Si, substitutional Sn next to substitutional N (SnSi–NSi), charge 0, spin 1/2, about C3v symmetry, nucleus: Si with 4 Si at 2.35 to 2.36 Å, 6.0 Å from the atom with the most spin, mean of 3 alike
functional: r2SCAN on HSE06 geometries
site spin magnetisation (Voronoi-cell integration): 0.017 electrons

4H-SiC, native C interstitial next to a native C interstitial (C(i)–C(i)), 4H polytype, charge +1, spin 1/2, about Cs symmetry, nucleus: C with 2 C at 1.32 to 1.43 Å and 2 Si at 1.81 to 2.06 Å, part of the defect, 1.32 Å from the atom with the most spin
functional: r2SCAN on HSE06 geometries
site spin magnetisation (Voronoi-cell integration): 0.112 electrons